Within HSE06 + SOC, MgHg3Se4 in P-43m is found to have an intrinsic Seebeck coefficient at 600 K with DOS scattering of -507 μV/K and an intrinsic Seebeck coefficient at 900 K with DOS scattering of -325 μV/K. Within r2SCAN + SOC, cubic BPbSc3 in Pm-3m, cubic (remark: The undoped crystal's own electrons and holes change the coefficient by 10 μV/K or more up to 10²¹ per cm³ at 300 K, up to 10²¹ at 600 K and up to 10²¹ at 900 K, and the second set's often at heavier doping and lower temperature too. Those values hang on the overlap, and on giving electrons and holes the same relaxation time. r2SCAN can close a real gap. HSE06 gives these bands no gap) is found to have an intrinsic Seebeck coefficient at 300 K with DOS scattering of 25 μV/K, an intrinsic Seebeck coefficient at 600 K with DOS scattering of 24 μV/K and an intrinsic Seebeck coefficient at 900 K with DOS scattering of 28 μV/K. D022 TaAl3 in I4/mmm was studied in HSE06 + SOC, where its intrinsic Seebeck coefficient at 300 K with DOS scattering equals -69 μV/K, its intrinsic Seebeck coefficient at 600 K with DOS scattering equals -70 μV/K and its intrinsic Seebeck coefficient at 900 K with DOS scattering equals -65 μV/K. rhombohedral bismuth sulfide in R-3c, rhombohedral was studied in r2SCAN + SOC (remark: The undoped crystal's own electrons and holes change the coefficient by 10 μV/K or more up to 10¹⁸ per cm³ at 600 K and up to 10¹⁹ at 900 K, and the second set's often at heavier doping and lower temperature too. Those values hang on the gap, and on giving electrons and holes the same relaxation time. r2SCAN usually makes a gap too narrow. HSE06 gives these bands a gap of 0.86 eV), where its intrinsic Seebeck coefficient at 600 K with DOS scattering equals 563 μV/K and its intrinsic Seebeck coefficient at 900 K with DOS scattering equals 379 μV/K. Within r2SCAN + SOC, CuSn2As3 in Cc (remark: The undoped crystal's own electrons and holes change the coefficient by 10 μV/K or more up to 10¹⁹ per cm³ at 300 K, up to 10²⁰ at 600 K and up to 10²⁰ at 900 K, and the second set's often at heavier doping and lower temperature too. Those values, of which some even have their sign reversed, hang on the overlap, and on giving electrons and holes the same relaxation time. r2SCAN can close a real gap) is found to have an intrinsic Seebeck coefficient at 300 K with DOS scattering of -7 μV/K, an intrinsic Seebeck coefficient at 600 K with DOS scattering of -40 μV/K and an intrinsic Seebeck coefficient at 900 K with DOS scattering of -53 μV/K. monoclinic SbSe2 in C2/m, monoclinic was studied in r2SCAN + SOC (remark: The undoped crystal's own electrons and holes change the coefficient by 10 μV/K or more up to 10¹⁹ per cm³ at 900 K, and the second set's often at heavier doping and lower temperature too. Those values hang on the gap, and on giving electrons and holes the same relaxation time. r2SCAN usually makes a gap too narrow. HSE06 gives these bands a gap of 1.14 eV), where its intrinsic Seebeck coefficient at 600 K with DOS scattering equals -661 μV/K and its intrinsic Seebeck coefficient at 900 K with DOS scattering equals -428 μV/K. orthorhombic K2P2Pd in Cmcm, orthorhombic was studied in r2SCAN + SOC (remark: The undoped crystal's own electrons and holes change the coefficient by 10 μV/K or more up to 10¹⁸ per cm³ at 900 K, and the second set's often at heavier doping and lower temperature too. Those values hang on the gap, and on giving electrons and holes the same relaxation time. r2SCAN usually makes a gap too narrow. HSE06 gives these bands a gap of 1.77 eV), where its intrinsic Seebeck coefficient at 600 K with DOS scattering equals 780 μV/K and its intrinsic Seebeck coefficient at 900 K with DOS scattering equals 558 μV/K. Within HSE06 + SOC, monoclinic S2Se2Sn3 in C2/m, monoclinic is found to have an intrinsic Seebeck coefficient at 600 K with DOS scattering of -711 μV/K and an intrinsic Seebeck coefficient at 900 K with DOS scattering of -500 μV/K. orthorhombic Pt3Sc2Si2 in Pbam, orthorhombic was studied in r2SCAN + SOC (remark: The undoped crystal's own electrons and holes change the coefficient by 10 μV/K or more up to 10²¹ per cm³ at 300 K, up to 10²¹ at 600 K and up to 10²¹ at 900 K, and the second set's often at heavier doping and lower temperature too. Those values hang on the overlap, and on giving electrons and holes the same relaxation time. HSE06 gives these bands no gap), where its intrinsic Seebeck coefficient at 300 K with DOS scattering equals 17 μV/K, its intrinsic Seebeck coefficient at 600 K with DOS scattering equals 21 μV/K and its intrinsic Seebeck coefficient at 900 K with DOS scattering equals 18 μV/K. tetragonal Bi2Pd4Sb2Zr3 in I-42m, tetragonal was studied in r2SCAN + SOC (remark: The undoped crystal's own electrons and holes change the coefficient by 10 μV/K or more up to 10¹⁸ per cm³ at 600 K and up to 10¹⁹ at 900 K, and the second set's often at heavier doping and lower temperature too. Those values, of which some even have their sign reversed, hang on the gap, and on giving electrons and holes the same relaxation time. HSE06 gives these bands a gap of 0.78 eV), where its intrinsic Seebeck coefficient at 600 K with DOS scattering equals -301 μV/K and its intrinsic Seebeck coefficient at 900 K with DOS scattering equals -212 μV/K. Ca5Sb3F in I4/mcm was studied in r2SCAN + SOC (remark: The undoped crystal's own electrons and holes change the coefficient by 10 μV/K or more up to 10¹⁹ per cm³ at 900 K, and the second set's often at heavier doping and lower temperature too. Those values hang on the gap, and on giving electrons and holes the same relaxation time. r2SCAN usually makes a gap too narrow. HSE06 gives these bands a gap of 0.81 eV), where its intrinsic Seebeck coefficient at 600 K with DOS scattering equals 483 μV/K and its intrinsic Seebeck coefficient at 900 K with DOS scattering equals 320 μV/K. Within r2SCAN + SOC, rhombohedral Cu3SeTe3V in R3m, rhombohedral (remark: The undoped crystal's own electrons and holes change the coefficient by 10 μV/K or more up to 10¹⁸ per cm³ at 600 K and up to 10¹⁹ at 900 K, and the second set's often at heavier doping and lower temperature too. Those values hang on the gap, and on giving electrons and holes the same relaxation time. r2SCAN usually makes a gap too narrow. HSE06 gives these bands a gap of 1.03 eV) is found to have an intrinsic Seebeck coefficient at 600 K with DOS scattering of 482 μV/K and an intrinsic Seebeck coefficient at 900 K with DOS scattering of 312 μV/K. Within HSE06 + SOC, monoclinic Ba2Bi2O2S3 in C2/m, monoclinic is found to have an intrinsic Seebeck coefficient at 900 K with DOS scattering of 170 μV/K. Within r2SCAN + SOC, CaGa2P2 in P63/mmc (remark: The undoped crystal's own electrons and holes change the coefficient by 10 μV/K or more up to 10¹⁸ per cm³ at 600 K and up to 10¹⁹ at 900 K, and the second set's often at heavier doping and lower temperature too. Those values hang on the gap, and on giving electrons and holes the same relaxation time. r2SCAN usually makes a gap too narrow. HSE06 gives these bands a gap of 0.76 eV) is found to have an intrinsic Seebeck coefficient at 300 K with DOS scattering of 730 μV/K, an intrinsic Seebeck coefficient at 600 K with DOS scattering of 373 μV/K and an intrinsic Seebeck coefficient at 900 K with DOS scattering of 253 μV/K. Within HSE06 + SOC, tetragonal Ba2S4Zr in I4/mmm, tetragonal is found to have an intrinsic Seebeck coefficient at 900 K with DOS scattering of -787 μV/K. 2H-SnS2 in P-3m1 was studied in r2SCAN + SOC, where its intrinsic Seebeck coefficient at 900 K with DOS scattering equals -894 μV/K.